As4Se3 [R-3m, rhombohedral], P-on-As substitution (3-fold site), sublattice concentration 1/28 by HSE06+D3(BJ) (remark: doubtful: the k-points may have missed a band edge, or a crossing of bands) => computed energy gap between occupied and unoccupied states 0.191 eV
Ge6TeSe5 [Cm, monoclinic] by PBEsol+SOC (remark: doubtful: it includes the strain energy of another functional's geometry) => heat of formation -0.22 eV/atom
La-Au-Zn compound LaAuZn2 [Cmcm, orthorhombic], (001) surface plane, 10.1 Å slab by BEEF-vdW => D(E) averaged from about 0.2 eV below to about 0.2 eV above EF 0.795 states/eV per atom
AsP [P21/m] by optB86b-vdW => computed energy gap between occupied and unoccupied states 0.000 eV
Cu-Al compound Cu3Al [P3m1, trigonal] by PBEsol => D(E) averaged from about 0.4 eV below to about 0.4 eV above EF 0.308 states/eV per atom
RuCaBN [P4/nmm, tetragonal] by PBEsol => heat of formation -0.72 eV/atom
Mn-Fe-Ni compound MnFe2Ni3 [P4/mmm, tetragonal], (101) surface plane, 4.8 Å slab by PBEsol => mean distance to the closest neighbouring atom 2.394 Å, extent of the slab's atomic coordinates along the surface normal 4.041 Å, smallest interatomic separation 2.382 Å
BeCu2Br4 [I-42m], (100) surface, 14.0 Å film by sX-LDA => computed Eg^dir 4.225 eV
Ir-Rh-Pt compound IrRh2Pt [R-3m, rhombohedral], (11-20) surface plane, 6.8 Å slab by vdW-DF-cx => work function φ 4.62 eV
Au-Cu-Ga compound Au6Cu3Ga2 [P-1, triclinic], neutral Au vacancy (next to 6 Au, 4 Cu and 2 Ga), 33-atom supercell by HSE06 => D(E) averaged from about 0.4 eV below to about 0.4 eV above EF 0.241 states/eV per atom
ZnTiN2 (zinc titanium nitride) [Pna21, orthorhombic], (010) surface plane, 13.0 Å slab by LDA (remark: doubtful: it includes the strain energy of another functional's geometry) => surface energy γ 1.90 J/m^2
In5Se8 [I-4m2], Sc substituting for In (6-fold site), 1 in 10 by r2SCAN (remark: doubtful: the average over energy may be far from the value at the Fermi level itself, and can even change the other way) => D(E) averaged from about 0.4 eV below to about 0.4 eV above EF 0.667 states/eV per atom
Co-Ag-Al compound Co3Ag2Al [C2/m, monoclinic], (100) surface plane, 16.2 Å slab by PBEsol (remark: doubtful: the cells may differ in a second way, such as a distortion that only some of them made, so their differences needn't come from the stated change) => D(E) averaged from about 0.2 eV below to about 0.2 eV above EF 0.938 states/eV per atom, spin polarization around the Fermi energy -62.63 %
Sr2SnO4 (strontium tin oxide) [P42/ncm, tetragonal], Re-on-Sr substitution, sublattice concentration 1/8 by LDA (remark: doubtful: the moment doesn't fit the electron count, so bands are partly filled on this k-mesh) => M_tot per cell 2.883 μ_B, maximum local spin moment 1.391 μ_B
Sn4Ge3Si3 [Imm2], As substituting for Sn (site 2 of 4), 12.5% As by r2SCAN => unit-cell parameter a 4.207 Å, cell length b 4.199 Å, c-axis lattice parameter 29.62 Å, ⟨d⟩ from the doped site to its 4 NNs 2.532 Å, atomic volume change ΔΩ/Ω0 -1.194 %
MgBaAsH [P4/nmm, tetragonal] by LDA (remark: without LO-TO splitting) => highest phonon wavenumber at q = 0 (without LO–TO splitting) 829 cm^-1
NbW3Si8 [P4/mmm], Sb substituting for Si (site 4 of 4), 1 in 32 by r2SCAN => D(E) averaged from about 0.4 eV below to about 0.4 eV above EF 0.179 states/eV per atom
Au-Cu-Zn compound AuCu2Zn [P4/mmm, tetragonal], neutral Cu antisite on the Zn site, 32-atom supercell, elemental reference states by LDA (remark: doubtful: it includes the strain energy of another functional's geometry) => formation enthalpy 0.50 eV
MnCo4Pd [P2/m], Pt substituting for Pd, 1 in 6 by PBEsol => substitutional energy -0.46 eV
BaAu2O2 (barium gold oxide) [I41/amd, tetragonal], neutral O vacancy, 30-atom supercell by B3PW91 => computed largest Eg near the Fermi energy 2.769 eV, computed energy gap between occupied and unoccupied states 2.769 eV
Pt5Zn3 [Cmmm] by PBEsol => D(E) averaged from about 0.4 eV below to about 0.4 eV above EF 0.510 states/eV per atom
Cr-Ni compound CrNi5 [P4/mmm, tetragonal], (110) surface plane, 3.5 Å slab by PBEsol => mean distance to the closest neighbouring atom 2.337 Å, extent of the slab's atomic coordinates along the surface normal 1.640 Å, smallest interatomic separation 2.229 Å
Ba-Ir-Pt compound Ba6IrPt [R-3, rhombohedral], (10-10) surface plane, 11.0 Å slab by HSE06 (remark: doubtful: it includes the strain energy of another functional's geometry) => surface energy γ 0.33 J/m^2
In2GaAlSe6 (indium gallium aluminum selenide) [C2/c, monoclinic] by r2SCAN+rVV10 => electron effective mass m* 0.16 m_e
orthorhombic Cu2GeSe3 (010) surface, 5.8 Å slab by PET-MAD-S 1.6 (machine-learned potential) => surface energy γ 0.31 J/m^2
Sr-Bi compound Sr3Bi2 [R-3c, rhombohedral], neutral Xe interstitial, 30-atom supercell by DSH => computed largest Eg near the Fermi energy 1.016 eV, computed energy gap between occupied and unoccupied states 1.016 eV
TiHfS2Se2 [C2/m, monoclinic], 2D slab, 2-layer slab by rVV10 => E_vac − E_VBM 5.67 eV
Hf-Zr-Cu compound HfZr2Cu [P4/mmm, tetragonal] by r2SCAN => D(E) averaged from about 0.4 eV below to about 0.4 eV above EF 0.849 states/eV per atom
Bi3AgO4Br2 [Amm2, orthorhombic], neutral Br vacancy (20-fold site), 30-atom supercell by r2SCAN => average outward displacement of the defect's nearest neighbors 0.002 Å, maximum host-atom displacement 0.077 Å
Ti-Mo-Ga compound TiMo2Ga2 [P4/mbm, tetragonal], (100) surface plane, 13.3 Å slab by LDA (remark: doubtful: it includes the strain energy of another functional's geometry) => surface energy γ 2.99 J/m^2
Ti2C [I41/amd], N substituting for C, 1 in 8 by OFR2 => D(E) averaged from about 0.4 eV below to about 0.4 eV above EF 0.535 states/eV per atom
Zr-Zn-Pd-Ag compound Zr4ZnPd17Ag2 [I4mm, tetragonal] by r2SCAN => D(E) averaged from about 0.4 eV below to about 0.4 eV above EF 0.340 states/eV per atom